{"compound": "aqueous Si–N cleavage in a silicon nitride cluster model (ring Si(NH2)2NH(SiH2NH)2, site Si(NH2)2-NH, etching species OH⁻)", "system": "extra explicit waters: 3, etchant: 1 M, mechanism: associative", "method": "LC-ωPBE-D3(BJ)/SMD//B3LYP-D4", "remark": "this method missed its lab check", "Gibbs free energy of the reactant complex relative to the separated reactants at 25 °C [kJ mol⁻¹]": 34.0, "free energy of the Si–O bond-forming transition state TS1 relative to the isolated reactants at 25 °C [kJ mol⁻¹]": 65.9, "ΔG of the first intermediate (adduct) vs. separated reactants at 25 °C [kJ mol⁻¹]": 39.1, "relative Gibbs energy of TS2 (hydrogen transfer, 25 °C, separated reactants as zero) [kJ mol⁻¹]": 55.6, "Gibbs free energy change from the separated reactants to the second intermediate, an adduct, at 25 °C [kJ mol⁻¹]": 23.8, "ΔG(separated reactants → adduct IM3) at 25 °C [kJ mol⁻¹]": 65.4}
{"compound": "wurtzite CdS", "system": "point defect W_i, dopant-favourable growth limit, μ_W − μ_W(elemental) = 0 eV", "method": "r2SCAN+rVV10 with HSE06 band edges", "remark": "a lower state may be missing; not checked against measurements", "defect formation energy at the valence band maximum (q = +2) [eV]": 2.03, "defect formation energy at the valence band maximum (q = +1) [eV]": 3.54}
{"compound": "Si(100)-(2×1):H, one H per surface dimer atom", "system": "reaction Si-H* + AlCl3 → Si-AlCl2* + HCl (ligand exchange on a hydrogen-ended surface), periodic surface cell, 1.18 nm²", "method": "r2SCAN+rVV10", "ΔZPE‡ (transition state minus adsorbed state) [eV]": -0.09, "zero-point vibrational contribution to the energy of the activated complex, relative to the separated reactants [eV]": -0.07, "ΔZPE_ads before reaction [eV]": 0.02, "ZPE correction to the reaction energy, separated reactants → separated products [eV]": -0.04}
{"compound": "amorphous Ga-Zn mixed oxide with a molar Ga-to-Zn ratio of 1:5", "system": "O atom (bonded to 4 Zn at 1.95 to 2.06 Å), pristine structure from quench run 2", "method": "r2SCAN with semicore states", "remark": "such values missed their lab check; a learned potential made the glass", "¹⁷O quadrupolar coupling constant C_Q [MHz]": 1.52}
{"compound": "isolated system of one neutral beryllium atom and one neutral arsenic atom", "system": "lowest state found, E(AB) − E(A) − E(B)", "method": "scalar-relativistic ωB97M-V", "remark": "not checked against measurements", "potential energy of interaction with the atoms 0.8 Å apart [eV]": 65.22, "potential energy of interaction with the atoms 0.9 Å apart [eV]": 42.82, "potential energy of interaction with the atoms 1 Å apart [eV]": 28.80, "potential energy of interaction with the atoms 1.1 Å apart [eV]": 19.39, "potential energy of interaction with the atoms 1.2 Å apart [eV]": 12.80, "potential energy of interaction with the atoms 1.3 Å apart [eV]": 8.217}
{"compound": "AlN", "space_group": "P6_3mc", "system": "ordered alloy with Ga substituting for 1 of 2 Al atoms, wurtzite phase, neutral AlGaN2 cell with P3m1 symmetry, Ga ordered in complete (0001) layers, under uniaxial tensile stress along [0001]", "method": "DFT (PBEsol)", "tensile stress (true) at 15% extension [GPa]": 37.0, "tensile stress (true) at 16.2% extension [GPa]": 36.6, "tensile stress (true) at 17.5% extension [GPa]": 35.2}
{"compound": "a-HfO2 on a-Al2O3", "system": "Hf atom (bonded to 6 O at 1.99 to 2.71 Å; 3.6 Å from the defect's centre; 0.7 Å into the amorphous HfO2 from the interface) at an O vacancy (charge +2; 4.1 Å into the amorphous HfO2 from the interface) in a stack", "method": "HSE06 ΔSCF", "remark": "atoms' shifts narrowly missed their lab check; one small model of the interface; the frozen core made Hf's shifts 21% too large in test molecules", "Hf 4f chemical shift relative to the same atom in the absence of the defect [eV]": 0.81}
{"compound": "a Si dangling bond (backed by two Si and one Ge) near the interface of SiO2 on Si0.75Ge0.25(110) strained to Si", "system": "0.9 Å into the Si0.75Ge0.25 from interface 2", "method": "hybrid DFT (HSE06)", "remark": "one site in one model; one charge is only metastable; this method failed its lab check on Si and SiC", "vertical charge transition level above the Si0.75Ge0.25 VBM (charge +1 → 0) [eV]": 0.15, "Franck-Condon relaxation energy in charge state 0 after the vertical transition from +1 [eV]": 0.19, "vertical charge transition level above the Si0.75Ge0.25 VBM (charge 0 → +1) [eV]": -0.24, "Franck-Condon relaxation energy in charge state +1 after the vertical transition from 0 [eV]": 0.21, "mass-weighted displacement ΔQ between charge states +1 and 0 [amu^½ Å]": 2.0}
{"compound": "amorphous mixed oxide of indium, gallium and zinc in the atomic proportions 2:1:2", "system": "Zn atom (bonded to 4 O; 3.21 Å from the defect) at interstitial H (charge -1; as H on metal; nearest metals In at 1.8 Å, In at 2.0 Å, In at 3.0 Å, Ga at 3.0 Å and Zn at 3.2 Å)", "method": "DFT (r2SCAN)", "remark": "not checked against measurements; a learned potential made the glass; usually not the lowest form at this charge; without the cell's charged background, about 0.2 eV higher per unit of positive charge; with the core hole its sign may differ", "initial-state Zn 1s core-level binding energy shift relative to the Zn average in the defect-free film [eV]": 0.24, "defect-induced initial-state shift in the Zn 1s binding energy of the same atom [eV]": -0.04}
{"compound": "HfO2 in the non-polar Pbcn phase with Mo substituting on 12.5% of cation sites and cation vacancies on 6.25% of cation sites compensating the charge", "system": "cell and ions relaxed to zero stress, single Hf26Mo4O64 SQS cell", "method": "DFT (r2SCAN)", "remark": "not checked against measurements", "short lattice constant of the pseudocubic cell [Å]": 4.870, "intermediate pseudocubic lattice parameter [Å]": 5.210, "longest pseudocubic lattice parameter [Å]": 5.744}
{"compound": "atomic F adsorbed on clean Au(111)", "system": "0.86 adsorbates per nm²", "method": "vdW-DF2", "remark": "the same calculation in r2SCAN+rVV10 missed its lab check; the real surface's reconstruction is left out", "E_slab+ads − E_slab − E_ads,free [eV]": -3.14, "binding energy relative to ½ F2 (negative = more stable than ½ F2) [eV]": -2.23}
{"compound": "hexagonal NbSi2", "method": "r2SCAN + Boltzmann transport", "remark": "this method missed its lab check", "ρph along the a axis at 295 K [uOhm cm]": 39.9, "phonon-limited electrical resistivity along c at 295 K [uOhm cm]": 21.2, "direction-averaged phonon-limited resistivity at 295 K [uOhm cm]": 30.8}
{"compound": "ceria (CeO2)", "space_group": "Fm-3m", "system": "point defect P_O, chemical potentials referenced to the elemental phases", "method": "rev-vdW-DF2 with HSE06 band edges", "remark": "an unsure finite-size correction; not checked against measurements", "defect formation energy at mid-gap [eV]": 2.06, "ground-state defect charge for EF − EV = Eg/2 [e]": 7}
{"compound": "Ru(0001)-(2×2) with 0.25 ML of O in hcp sites", "system": "Si atom (in SiH; bonded to H, and to 3 Ru of the surface) of reacted SiH4 (split into SiH2 (on Ru) and 2 × H (on Ru)), adsorbate coverage of 0.99 per nm²", "method": "r2SCAN ΔSCF on r2SCAN+rVV10 geometries", "remark": "not checked against measurements; other products may be lower", "ΔEB(Si 2p3/2) relative to Si bound to 4 H in SiH4(g), with the adsorbate-free work function φ added to the Fermi-referenced EB [eV]": -2.43, "Si 2p3/2 BE shift due to initial-state effects, relative to Si with bonds to 4 H in SiH4 vapor, with the adsorbate-free surface's WF added [eV]": 1.53, "screening contribution to the Si 2p3/2 binding energy shift with respect to Si bound to 4 H in gaseous SiH4, with the work function of the adsorbate-free surface added [eV]": -3.96}
{"compound": "Ta on Zr's site in free-standing monolayer 1T-ZrSe2", "method": "r2SCAN+rVV10 + spin-orbit coupling", "remark": "such values missed their lab check", "ε(2−/−) − Ev [eV]": 1.03, "Ec − ε(2−/−) [eV]": -0.34, "CTL (-1/-2) w.r.t. vacuum [eV]": -4.81}
{"compound": "one Li atom on free-standing monolayer 1T-HfSe2 with one Se vacancy in the upper face", "system": "where it lands from above, in a periodic sheet of 47 atoms", "method": "HSE06+rVV10 on r2SCAN+rVV10 geometries", "remark": "the spin state depends on the k-mesh", "HOMO level, with the atom-side vacuum level as zero [eV]": -4.71, "E_LUMO vs. vacuum level on the side with the atom [eV]": -4.45}